4H-SiC(0001) with a monolayer of OH (one on each top Si site), surface O atom (bonded to Si, and to Hf of the adsorbate; level with the adsorbate-free surface's top heavy atom) beside the adsorbed product of the step O-H* + Hf(NMe2)4 → O-Hf(NMe2)3* + HNMe2, coverage 1.02 per nm² by r2SCAN ΔSCF on r2SCAN+rVV10 geometries (remark: its lab check passed, but had no case like this; an idealized termination; the product may have lower forms) → O 1s core ionization energy (relative to the vacuum level of the surface with no adsorbate, calibrated using one experimental peak) 534.86 eV
Ru(0001), with a quarter layer of O in hcp hollows (2×2), O atom (bonded to H and C; donating an H bond to O) of intact adsorbed HCOOH, coverage 0.99 per nm² by RPBE ΔSCF on r2SCAN+rVV10 geometries → O 1s core-level binding energy relative to E_F (calibrated against one experimental peak) 533.20 eV
MgO with a hydroxylated (111) face carrying bridging OH at an areal density of 13.1 nm⁻², O atom (in CH3O3S; bonded to S, and to 3 Mg of the surface) of the adsorbed product of the step OH* + MeSO3H → O3SMe* + H2O, coverage 1.09 per nm² by HSE06 ΔSCF on r2SCAN+rVV10 geometries (remark: its lab check passed, but had no case like this; the product may have lower forms) → O 1s core ionization energy (relative to the vacuum level of the surface with no adsorbate, calibrated using one experimental peak) 535.42 eV, O 1s chemical shift referenced to the substrate's own O 1s line 3.33 eV
0.5 ML O(3-fold hollow)/Mo(110)-(2×1), surface O atom (bonded to H and 3 Mo; 0.2 Å above the adsorbate-free surface's top heavy atom) beside reacted hexafluoroacetylacetone (enol) (split into C5HF6O2 (on Mo) and H (on O)), coverage 0.89 per nm² by RPBE ΔSCF on r2SCAN+rVV10 geometries (remark: its lab check passed, but had no case like this; other products may be lower) → O 1s core-level binding energy relative to E_F (calibrated against one experimental peak) 532.30 eV